PBEsol predicts that Hf2Ta3C5 in Cm has a density of states within about 0.4 eV of the Fermi level of 0.594 states/eV per atom.

RPBE gives N substituting for C (next to 1 Nb and 3 Si) in NbSi2C3 in P3m1 (1 in 12) a density of states within about 0.4 eV of the Fermi level of 0.362 states/eV per atom.

LDA gives the Al_Ga defect in Ga2Pt3La in P6/mmm (25% Al) (remark: doubtful) a density of states within about 0.4 eV of the Fermi level of 0.481 states/eV per atom.

r²SCAN predicts that the V_Sc[0] defect (site 3 of 3) in Sc5N4P in R-3m (30-atom cell) has a density of states within about 0.4 eV of the Fermi level of 0.100 states/eV per atom.